Computed values

According to LAK, Ba2PtPd in P21/m (remark: doubtful: it includes the strain energy of another functional's geometry) has an E_form of -0.77 eV/atom.
At the DFT-r2SCAN level, the YAl (110) surface in Pm-3m (film thickness 5.0 Å) shows a DOS within ~0.2 eV of E_F of 0.709 states/eV per atom.
According to DFT-PBEsol, a neutral vacancy on the O sublattice (next to 1 Ga and 1 Ge) in Sr3Ga3Ge2TaO14 in P321 (vs. pure elements, 46 atoms/cell) (remark: doubtful: the cell isn't fully relaxed) has a ΔE_f of 3.79 eV.
According to r²SCAN+SOC, a neutral vacancy on the La sublattice (next to 2 Po and 4 Te) in La4PoTe3 in Pm-3m (32 atoms/cell) has a DOS within ~0.4 eV of E_F of 0.649 states/eV per atom.
According to MACE-MPA-0 (machine-learned potential), neutral Ti on the Sn site in Ti2Sn in I4/mmm (27-atom host supercell, Sn-rich regime) has a ΔE_f of 1.33 eV.
According to r²SCAN+D3(BJ), a sheet of In3GaSe4 in Cm (1 layer) has an energy of cleavage of 0.26 J/m2.
At the DFT (LDA) level, Sb on the Se site in Rb2Cd2OSe2 in C2/m (sublattice concentration 1/8) (remark: doubtful: it includes the strain energy of another functional's geometry) shows a substitution energy of 2.26 eV.
At the DFT-HSE06 level, the (101) surface of Lu2MoO6 in I-42m (3.9 Å film) shows an ionization potential (IP) of 7.65 eV.
At the vdW-DF3-opt2 level, a sheet of WMoTe4 shows an ionization potential (IP) of 5.05 eV.
According to DFT-r2SCAN, the (010) surface of La6PAs5 in C2/m (19.4 Å film) has a WF of 3.42 eV.
At the DFT-r2SCAN level, a neutral vacancy on the Cu sublattice (next to 12 Au) in Au8Cu3 in C2/m (33-atom host supercell, Cu-rich regime) shows a ΔE_f of 0.42 eV.
At the DFT-PBEsol level, Ga on the Si site (site 6 of 9) in Sn2Si9C in P3m1 (sublattice concentration 1/27) shows a substitution energy of 0.11 eV.